{"formula": "HfTa", "sg": "Pm3̄m", "case": "(001) in-plane biaxial strain of -1.5%", "xc": "r2SCAN", "remark": "without LO-TO splitting", "highest optical phonon frequency at Γ [1/cm]": 141}
{"formula": "Mn3Co2PtCu2", "sg": "Fmm2", "xc": "PBEsol+DMFT", "largest local d moment surviving at long times in the paramagnet [Bohr magnetons]": 3.311, "largest instantaneous d-shell magnetic moment [Bohr magnetons]": 3.518}
{"formula": "In₂W₃O₁₂", "sg": "Pbcn", "case": "(001) in-plane biaxial strain of -1.5%", "xc": "PBEsol", "strain energy Es [meV atom⁻¹]": 1.610, "average in-plane normal stress (+ tensile, − compressive) [GPa]": -0.914}
{"formula": "FePb₂TaO₆", "sg": "I4/m", "xc": "r2SCAN", "remark": "not the ground state", "lowest zone-centre optic mode frequency (negative when imaginary) [1/cm]": -73.10}
{"formula": "SnGe4Se5", "sg": "C2/m", "case": "+1% uniaxial strain along [100]", "xc": "r2SCAN", "strain energy Es [meV atom⁻¹]": 0.482, "applied uniaxial stress (σ > 0 for tension) [GPa]": 0.757}
{"formula": "NaBiCl6", "sg": "R-3m", "xc": "HSEsol", "calculated direct band gap [eV]": 1.795}
{"formula": "Au5ScS4", "sg": "P-1", "xc": "PET-MAD-S 1.6 (machine-learned potential)", "remark": "without LO-TO splitting", "highest optical phonon frequency at Γ [1/cm]": 362}
{"formula": "kesterite-type Cu₂ZnGeTe₄", "case": "+1% uniaxial deformation along [001]", "xc": "PET-OMAD-S (machine-learned potential)", "strain energy Es [meV atom⁻¹]": 0.326, "applied uniaxial stress (σ > 0 for tension) [GPa]": 0.394}
{"formula": "FePt3Ni8", "sg": "P2/m", "case": "-1.5% biaxial strain in the (100) plane", "xc": "PBEsol", "longest Pt bond length in the first coordination shell [Å]": 2.580, "out-of-plane strain normal to (100) [%]": 1.552}
{"formula": "MgAg₂SnS₄", "sg": "P4̄2m", "xc": "r2SCAN", "V/N [Å^3/atom]": 23.8}
{"formula": "Al₂GaS₃", "sg": "C2/m", "xc": "r2SCAN+D3(BJ)", "V/N [Å^3/atom]": 21.8}
{"formula": "MgMnSi", "sg": "P4/nmm", "case": "+2.4% uniaxial strain along [001]", "xc": "LDA", "mean density of states in a window of roughly ±0.2 eV centred on EF [states/eV per atom]": 0.481, "spin polarization P close to the Fermi level [%]": -14.99, "largest single-site spin moment (m_max) [Bohr magnetons]": 2.123}